r2SCAN meta-GGA run on orthorhombic Ca3PdP2 (101) (Pnma, #62) finished: electron work function = 2.58 eV
r2SCAN meta-GGA run on LaPdO3 (Pnma), (121) surface finished: electron work function = 5.47 eV
r2SCAN meta-GGA run on B19 MoRh (001) (Pmma, #51) finished: electron work function = 4.81 eV
r2SCAN meta-GGA run on orthorhombic MgAg7Zn4 (100) (Cmmm, #65) finished: electron work function = 4.47 eV
r2SCAN meta-GGA run on tetragonal Cu2Au3 (107) (I4/mmm, #139) finished: electron work function = 4.98 eV
r2SCAN meta-GGA run on hexagonal TiNbGa (10-13) (P63/mmc, #194) finished: electron work function = 3.97 eV
r2SCAN meta-GGA run on cubic Gd3InN (211) (Pm-3m, #221) finished: electron work function = 2.69 eV
r2SCAN meta-GGA run on orthorhombic ScCu4Al (131) (Cmmm, #65) finished: electron work function = 4.25 eV